First-principles data

PET-OMat-S (machine-learned potential) predicts that LiBeAs in P63/mmc has a shear modulus (Hill average) of 34.15 GPa, a Young's modulus (Hill average) of 83.43 GPa, an elastic constant C11 of 184.0 GPa, an elastic constant C12 of 45.66 GPa, an elastic constant C13 of 17.53 GPa and an elastic constant C33 of 41.01 GPa.

AM05 predicts that K2GeClBr3 in Immm has a hole mass (harmonic mean over directions) of 0.159 m_e.